Q: What does r²SCAN give for Sr₂GaNbO₆ (I4/m)?
A: The density is 5.88 g/cm³, the energy above competing phases is -28 meV/atom and the cohesive energy is 5.97 eV/atom.